DFT results

compound & system & functional & remark & result \\
\hline
wurtzite GaN (0001) slab model (space group P63mc, 7 cation layers, no substrate) & 2×2 slab, 3 OH⁻ on the positive face and 3 H⁺ on the negative face, 1 Al on the Ga sublattice of the middle layers per 35 Å² cell & r²SCAN+rVV10 & not checked against measurements & solution energy (taking up wurtzite AlN and giving off wurtzite GaN) 0.039 eV per Al \\
M-phase (P21/c) ZrO$_2$ (001) film with 6 layers of metal ions and vacuum on both sides & 2×1 supercell, non-passivated, 1 Al_Zr and 1 F_O in each 54 Å² cell, dopants placed in the outermost cation layer & r²SCAN on r²SCAN+rVV10 geometries & not checked against measurements & incorporation energy per incorporated Al, from α-Al2O3 plus HF, with m-ZrO$_2$ and H$_2$O as by-products -1.459 eV per Al; change in E$_{vac}$(dopant side) − E$_{vac}$(far side) due to doping 0.35 eV \\